Computed values

Crystal & Space group & Method & Result & experimental value \\
\hline
SnBi$_2$S$_4$ & C2/m & HSE06 & theoretical minimum direct band gap 1.00 eV; theoretical E$_g$ (with SOC) 0.32 eV; theoretical direct band gap with SOC 0.54 eV & SnBi2S4 (hexagonal): band gap 0.54 eV \\
NaSrBO3 & P21/c & HSE06 & theoretical minimum direct band gap 5.68 eV; theoretical E$_g$ (with SOC) 5.68 eV & - \\
CuLaCl$_4$ & I4$_1$/amd & HSE06 & theoretical minimum direct band gap 4.28 eV; theoretical E$_g$ (with SOC) 4.20 eV; theoretical direct band gap with SOC 4.24 eV & - \\
monoclinic WGd$_2$O$_6$ & - & HSE06 & theoretical minimum direct band gap 4.21 eV; theoretical E$_g$ (with SOC) 4.08 eV & - \\
SrS2O7 & P-1 & HSE06 & theoretical minimum direct band gap 7.45 eV; theoretical E$_g$ (with SOC) 7.42 eV & - \\
LaMnO4 & P21/c & HSE06 & theoretical minimum direct band gap 2.95 eV & - \\
AgMnO2 & Cmcm & HSE06 & theoretical minimum direct band gap 2.41 eV & - \\
SrB$_2$S$_3$O$_{13}$ & Pnma & HSE06 & theoretical minimum direct band gap 8.60 eV; theoretical E$_g$ (with SOC) 8.58 eV & - \\